rev-vdW-DF2//r2SCAN+rVV10 run on amorphous SiO2 with 4.1 OH per nm², etch step (*O)2Si(OH)2 + H2O(g) + H2O(g) → (*O)Si(OH)3 + *OH + H2O(g) (H2O breaking the Si-O back bond, with a second H2O as the proton's relay; once the site has reacted with 1 H2O), at the Si that starts bonded to O at 1.61, O at 1.63, O at 1.63 and O at 1.63 Å, whose 1.63 Å bond breaks, 1.45 nm² cell (remark: r2SCAN+rVV10 missed its lab check on barriers; a barrierless path may exist; one patch of a glass that a learned potential made; one site of one small amorphous model; the surface is metastable, as it has a lower form) finished: Ea (from the adsorbed state) = 1.36 eV, transition-state energy relative to the separated reactants = -0.02 eV, transition-state energy relative to the adsorbed products = 0.78 eV